double perovskite La2MgGeO6; r²SCAN; net magnetic moment μ 0.00 μ_B/atom
ZnWTeO6 [P21212]; r²SCAN; net magnetic moment μ 0.00 μ_B/atom
CsNpO4 [P4/mmm]; r²SCAN; density ρ 6.31 g/cc; energy relative to competing phases 26 meV atom⁻¹; cohesive energy 5.35 eV/atom
CsMn2Cl6 [Fd-3m]; GGA-PBE; average volume per atom 29.3 Å^3/atom